Computed values

SCAN predicts that a neutral Li-site vacancy (V_Li) (site 1 of 2) in Li2ZrTeO6 (R3) (40-atom cell) has a total magnetization of the cell of 1 μB and a largest local magnetic moment (spin contribution) of 0.113 μB.
rVV10 predicts that a neutral In-site vacancy (V_In) in InGaO3 (R32) (40-atom cell) has a total magnetization of the cell of 2.998 μB and a largest local magnetic moment (spin contribution) of 0.393 μB.
PBE gives Al at the Ge position (Al_Ge) in lithium metagermanate (Cmc21) (1 in 6) a total magnetization of the cell of 1 μB and a largest local magnetic moment (spin contribution) of 0.308 μB.
r2SCAN gives Ge at the Sb position (Ge_Sb) (site 1 of 2) in Y4Sb2S3 (P-6m2) (16.7% Ge) (remark: doubtful) a total magnetization of the cell of 0.185 μB and a largest local magnetic moment (spin contribution) of 0.038 μB.